Compound  Symmetry  Case  Functional  Remark  Result
corundum (Al2O3)  -  Zn_{Al}–Cu_{i} center, charge +1, spin 1/2, about C1 symmetry, nucleus: O with 4 Al at 1.93 to 2.08 Å and 1 Cu at 1.96 Å, 1.96 Å from the atom with the most spin  HSE06  -  isotropic ¹⁷O hyperfine constant A_iso -33.0 MHz; ¹⁷O dipolar hyperfine coupling T (A∥ = a_iso + 2T) -14.3 MHz; ¹⁷O quadrupolar coupling constant CQ 2.33 MHz; quadrupole asymmetry parameter 0.57; spin-up minus spin-down electron count in the atom's Voronoi cell 0.074 electrons; integrated s spin density inside the atomic PAW sphere 0.004 electrons
α-quartz SiO2  -  B_{Si}–Hf_{Si} center, charge 0, spin 1/2, about C1 symmetry, nucleus: O with 1 B at 1.49 Å and 1 Si at 1.65 Å, 2.09 Å from the atom with the most spin  DD-PBE0 on HSE06 geometries  -  isotropic ¹⁷O hyperfine constant A_iso -47.1 MHz; ¹⁷O dipolar hyperfine coupling T (A∥ = a_iso + 2T) -66.9 MHz; ¹⁷O quadrupolar coupling constant CQ 8.03 MHz; spin-up minus spin-down electron count in the atom's Voronoi cell 0.389 electrons
baddeleyite-type HfO2  -  In_{Hf}–Nb_{Hf} center, charge -1, spin 1/2, about C1 symmetry, nucleus: O with 1 Nb at 1.94 Å, 1 Hf at 2.10 Å and 1 In at 2.13 Å, 1.94 Å from the atom with the most spin  HSE06  -  isotropic ¹⁷O hyperfine constant A_iso 4.58 MHz; ¹⁷O dipolar hyperfine coupling T (A∥ = a_iso + 2T) -4.35 MHz; spin-up minus spin-down electron count in the atom's Voronoi cell 0.026 electrons; integrated s spin density inside the atomic PAW sphere -0.001 electrons; integrated p spin density inside the atomic PAW sphere -0.002 electrons
ordered Hf0.5Zr0.5O2  Pc  Si_{Hf}–Sr_{Hf} center, polar orthorhombic phase, Hf and Zr in alternate (001) planes, charge -1, spin 1/2, about C1 symmetry, nucleus: O with 1 Si at 1.68 Å, 1 Zr at 2.25 Å and 1 Sr at 2.62 Å, 2.07 Å from the atom with the most spin  r2SCAN on HSE06 geometries  this charge is never the stable one; in a test radical the isotropic part was over 25% off the all-electron value  isotropic ¹⁷O hyperfine constant A_iso -101 MHz; ¹⁷O dipolar hyperfine coupling T (A∥ = a_iso + 2T) -57.7 MHz
m-ZrO2  -  Nb_{Zr}–O_{i} center, charge -2, spin 1/2, about C1 symmetry, nucleus: O with 2 Zr at 2.03 to 2.13 Å and 1 Nb at 2.06 Å, 2.06 Å from the atom with the most spin  r2SCAN on HSE06 geometries  in a test radical the isotropic part was over 25% off the all-electron value  isotropic ¹⁷O hyperfine constant A_iso 0.00 MHz; ¹⁷O dipolar hyperfine coupling T (A∥ = a_iso + 2T) -3.67 MHz
rutile GeO2  P42/mnm  Os_{Ge} center, charge +1, spin 3/2, about D2h symmetry, nucleus: O with 2 Ge at 1.90 to 1.95 Å and 1 Os at 1.93 Å, 1.93 Å from the atom with the most spin, mean of 4 alike  r2SCAN on HSE06 geometries  the ground state is unsure; in a test radical the isotropic part was over 25% off the all-electron value  isotropic ¹⁷O hyperfine constant A_iso -6.66 MHz; ¹⁷O dipolar hyperfine coupling T (A∥ = a_iso + 2T) -5.57 MHz
cubic Y2O3  Ia-3  N_{O}–Si_{Y} center, charge -1, spin 1/2, on the Y site with 6 O at a mean 2.28 Å, about C1 symmetry, nucleus: O with 4 Y at 2.21 to 2.30 Å, 4.17 Å from the atom with the most spin  PBEsol on HSE06 geometries  this charge is never the stable one  isotropic ¹⁷O hyperfine constant A_iso -12.4 MHz; ¹⁷O dipolar hyperfine coupling T (A∥ = a_iso + 2T) -2.01 MHz; spin-up minus spin-down electron count in the atom's Voronoi cell 0.052 electrons
hafnon (HfSiO4)  -  Al_{Si}–La_{Hf} center, charge -1, spin 1/2, about C1 symmetry, nucleus: O with 1 Al at 1.75 Å and 2 Hf at 2.05 to 2.80 Å, with the most spin  r2SCAN on HSE06 geometries  in a test radical the isotropic part was over 25% off the all-electron value  isotropic ¹⁷O hyperfine constant A_iso -78.6 MHz; ¹⁷O dipolar hyperfine coupling T (A∥ = a_iso + 2T) -101 MHz